First-principles data

Within r²SCAN, Zn9AgMn2 [P4/mmm, #123] is found to have a nearest-neighbour Zn–Zn distance of 2.64 Å, a nearest-neighbour bond length d(Mn–Zn) of 2.67 Å and a nearest-neighbour bond length d(Ag–Zn) of 2.72 Å.

Zr2ZnGa2 [C2/m] was studied in r²SCAN, where its volume equals 18.0 Å3/atom.

Within HSE, Tl3K2RbCl6 [C2/m, #12] is found to have a theoretical Eg of 4.60 eV.

Within HSE, uklonskovite (NaMg(SO4)F·2H2O) is found to have a theoretical Eg (direct) of 7.30 eV and a theoretical band-gap energy (incl. SOC) of 7.20 eV.

Within r2SCAN+rVV10, C10H18Cl3EuN2O5 [P-1, #2] is found to have an effective density of states in the valence band at 300 K of 5.6e+20 cm⁻³, an energy offset ΔE to the next same-spin valence band of 0.01 eV and an energy distance to the opposite-spin VBM of 0.01 eV.

Al4AuPd3 [R3, #146] was studied in r²SCAN, where its average partial charge on palladium by Bader partitioning equals -1.77 e, its average partial charge on gold by Bader partitioning equals -2.03 e and its average partial charge on aluminum by Bader partitioning equals 1.83 e.

LaTiN2 [Pmmn] was studied in r²SCAN, where its shear modulus equals 86.3 GPa, its modulus of elasticity in tension equals 221 GPa, its Poisson's ratio ν equals 0.28, its density ρ equals 6.37 g/cc, its hydrostatic bulk modulus equals 167 GPa and its universal anisotropy index A^U equals 0.71.

Ir3Ca5O12 [P-62m, #189] was studied in r²SCAN, where its TCW equals -104 K.

Ir2LaP2 [I4/mmm, #139] was studied in r²SCAN, where its DOS(EF) (with SOC) equals 0.37 per eV per atom and its cohesive energy Ec including the spin-orbit interaction equals 5.75 eV atom⁻¹.

Within r2SCAN+rVV10, CdAgTlCl6 [P-31c, #163] is found to have a Bader volume averaged over Tl sites of 17.8 Å3, a Bader volume averaged over Ag sites of 19.3 Å3, a Bader volume averaged over Cd sites of 15.7 Å3 and a Bader volume averaged over Cl sites of 28.5 Å3.

AgBi3Te5 [C2/m] was studied in r2SCAN+rVV10, where its Bader volume averaged over Ag sites equals 21.3 Å3, its Bader volume averaged over Bi sites equals 27.8 Å3 and its Bader volume averaged over Te sites equals 38.5 Å3.

Within r²SCAN, ZrHfSc2N4 [P2/m, #10] is found to have an interband ε2 at 3 eV of 1.9 and an interband ε2 at 5 eV of 5.1.